Simulation summary

At the MACE-MPA-0 (machine-learned potential) level, GaAl2C (P63/mmc) (remark: without LO-TO splitting) shows a top zone-centre optical mode of 492 1/cm.